DFT results

According to rev-vdW-DF2//r2SCAN+rVV10, tricarbonyl(trimethylenemethane)ruthenium adsorbed on a full inhibitor layer of 1,3-dimethylimidazol-2-ylidene (bound by IMe → C5H7N2* + ½ H2; 3.4 per nm²), less one molecule per cell, on clean (100)-oriented TiN surface (1.78 nm² cell) (remark: not checked against measurements) has a molecular adsorption energy (negative if bound) of -0.55 eV. At the transition-state theory on rev-vdW-DF2//r2SCAN+rVV10 level, the reaction Hf(NMe2)4 → HfC8H24N4(H)* (in which the surface's O-H bond parts, with what it took from the surface in brackets; Hf(NMe2)4 = tetrakis(dimethylamido)hafnium) at a full inhibitor layer of FC6H4NH2 (bound by FC6H4NH2 + OH* → C6H5NF* + H2O; 3.3 per nm²) on a-HfO2 slab with 6.7 surface OH per nm² (1.19 nm² cell, gas at 10 Pa) (remark: not checked against measurements; one patch of a glass that a learned potential made; the product can fall back, so it assumes a further step that takes 1 s; with estimated vibrations) shows a log10 of the net rate per site in s⁻¹ at 150 °C, ignoring competing reactions of -14.5, a log10 of the net rate per site in s⁻¹ at 250 °C, ignoring competing reactions of -15.7 and a log10 of the net rate per site in s⁻¹ at 350 °C, ignoring competing reactions of -16.5.